| Crystal | Case | Method | Remark | Result |
|---|---|---|---|---|
| conversion of adsorbed BH₃ and adsorbed chlorine into adsorbed BH₂ and adsorbed HCl on Mo(110) | - | optB88-vdW//rev-vdW-DF2 | not checked against measurements | reaction energy (each species adsorbed separately) 2.30 eV |
| bare (0001) face of ruthenium | reaction RuCpEt(CO)2 → C9H9O2Ru* + H* (by C-H scission; RuCpEt(CO)2 = dicarbonyl(cyclopentadienyl)(ethyl)ruthenium) at a full inhibitor layer of butanethiol (bound by BuSH → C4H9S* + ½ H2; 5.7 per nm²), less one molecule per cell,, supercell area of 1.57 nm² | optB88-vdW//r²SCAN+rVV10 | not checked against measurements | reaction energy (from the separated reactants to the adsorbed products) 0.17 eV |
| dissociation of adsorbed AlH₂F into adsorbed AlH₂ and F on W(110) | - | r²SCAN+rVV10//rev-vdW-DF2 | this method puts whole depositions too far uphill | reaction energy (each species adsorbed separately) 1.05 eV |
| reaction TiCpCl3* + Si* → TiCpCl2* + SiCl* on Si-terminated C49-TiSi2(021) (axes a < c < b) | - | rev-vdW-DF2 | this method puts whole depositions too far uphill; the surface itself rearranges | reaction energy (each species adsorbed separately) -1.77 eV |
| α-cristobalite SiO2(101) with 4.9 single silanols per nm² | reaction O-[C3H9Si]* + Ru(EtCp)2 → O-Ru(EtCp)* + [C3H9Si]EtCp (Ru(EtCp)2 = bis(ethylcyclopentadienyl)ruthenium) at a full inhibitor layer of (dimethylamino)trimethylsilane (bound by SiMe3(NMe2) + H* → SiC3H9* + C2H7N; 2.5 per nm²), less one molecule per cell,, 1.63 nm² cell | r²SCAN+rVV10 | not checked against measurements; the separated products may be too high | reaction energy (from the separated reactants to the separated products) 3.43 eV |
| bare TiN(100) | reaction [CH3O]* + Mo(PhEt)2 → [CH3O]Mo(PhEt)* + PhEt (Mo(PhEt)2 = bis(ethylbenzene)molybdenum) at a full inhibitor layer of trimethoxy(propyl)silane (bound by Si(nPr)(OMe)3 → SiC5H13O2* + CH3O*; 1.7 per nm²), 1.78 nm² cell | rev-vdW-DF2//r²SCAN+rVV10 | not checked against measurements | reaction energy (from the separated reactants to the adsorbed products) 1.47 eV; reaction energy (from the separated reactants to the separated products) 0.48 eV |
| surface reaction Me-amd(ads) + CH₃CH₂OH(ads) → HMe-amd(ads) + CH₃CH₂O(ads) on Rh(111) | HMe-amd: N,N'-dimethylacetamidine, Me-amd: N,N'-dimethylacetamidinate | optB88-vdW//rev-vdW-DF2 | not checked against measurements | reaction energy (each species adsorbed separately) -0.12 eV |
| *AlH₃Cl → *AlH₂Cl + *H on the Al/Ir-terminated IrAl(110) facet | - | RPBE//rev-vdW-DF2 | this method puts whole depositions too far uphill; a bond is so stretched that an adsorbate may be little more than its pieces | reaction energy (each species adsorbed separately) -0.75 eV |